1. Tl on GaAs(001): r2SCAN with HSE06 band edges (remark: this method failed a lab check: a barrier's change between two contacts on one III–V crystal; this method failed a lab check: a barrier's change between two nitrides or other such compounds on Si or Ge) n-SBH 0.824 eV, p-SBH 0.401 eV
2. film of B1 LaBi(100) on SiO2(001) (I-42d): r2SCAN+rVV10 with HSE06 band edges (remark: this method failed a lab check: a barrier's change between two metals on one substrate) n-SBH 2.86 eV, p-SBH 4.97 eV
3. Sr5Ge3 deposited on Ge(111): r2SCAN with HSE06 band edges n-SBH 0.694 eV, p-SBH -0.0413 eV
4. Pm-3m PdCu3(110) on F-43m CdTe(110): r2SCAN+rVV10 with HSE06 band edges (remark: this method failed a lab check: a barrier's change between two metals on one substrate) n-SBH 0.231 eV, p-SBH 1.06 eV